DFT results

| compound | symmetry | case | functional | remark | total spin magnetic moment of the cell [Bohr magnetons] | largest single-site spin moment (m_max) [Bohr magnetons] |
|---|---|---|---|---|---|---|
| cubic Y2SrO4 | Fd-3m, cubic | calcium substituting for yttrium, substituted fraction x = 1/8 | GGA-PBEsol | doubtful: the moment doesn't fit the electron count, so bands are partly filled on this k-mesh | 0.778 | 0.092 |